First-principles data

ML GeS (structure type: SnS), coherent single-domain switching under -4% biaxial strain, lattice vectors fixed / DFT-r2SCAN (remark: not checked against measurements; the gap closes away from the polar form, so it's sensitive to the k-mesh) / ferroelectric switching barrier 573.51 meV per 4-atom cell